MnAuZn4 (No. 191) | r2SCAN meta-GGA | N(EF) including spin-orbit coupling: 0.26 per eV per atom
Sc8Fe2Pt (C2/m) | r2SCAN meta-GGA | N(EF) including spin-orbit coupling: 0.79 per eV per atom | cohesive energy including spin-orbit coupling: 4.38 eV per atom
LaSc2Ag2Sn2 (R-3m) | r2SCAN meta-GGA | N(EF) including spin-orbit coupling: 0.58 per eV per atom
Hf2TiNi2Pd2As4 (Pm) | r2SCAN meta-GGA | N(EF) including spin-orbit coupling: 0.17 per eV per atom
Zr3NiPt2ZnIn2 (No. 38) | r2SCAN meta-GGA | N(EF) including spin-orbit coupling: 0.29 per eV per atom
ZrSiSb (P4/nmm) | r2SCAN meta-GGA | N(EF) including spin-orbit coupling: 0.34 per eV per atom
NaMn3I8 (No. 166) | r2SCAN+U+rVV10 | N(EF) including spin-orbit coupling: 0.68 per eV per atom
Cu4BiP10 (No. 160) | r2SCAN meta-GGA | N(EF) including spin-orbit coupling: 0.22 per eV per atom
NbNiPt5 (No. 123) | r2SCAN meta-GGA | N(EF) including spin-orbit coupling: 0.67 per eV per atom | cohesive energy including spin-orbit coupling: 5.64 eV per atom
Y6SnSb5 (No. 12) | r2SCAN+rVV10 | N(EF) including spin-orbit coupling: 0.27 per eV per atom
LaYPt2 (No. 38) | r2SCAN meta-GGA | N(EF) including spin-orbit coupling: 0.64 per eV per atom | cohesive energy including spin-orbit coupling: 5.81 eV per atom
TaV3Te8 (No. 187) | r2SCAN+rVV10 | N(EF) including spin-orbit coupling: 0.42 per eV per atom
Hf3Rh4Zn (No. 123) | r2SCAN meta-GGA | N(EF) including spin-orbit coupling: 0.60 per eV per atom | cohesive energy including spin-orbit coupling: 5.94 eV per atom
Fr3Be2F8 (No. 166) | r2SCAN meta-GGA | N(EF) including spin-orbit coupling: 0.66 per eV per atom
Ni4Sb3Te5 (No. 146) | r2SCAN meta-GGA | N(EF) including spin-orbit coupling: 0.52 per eV per atom
La2Pt5Ga4 (No. 69) | r2SCAN meta-GGA | N(EF) including spin-orbit coupling: 0.44 per eV per atom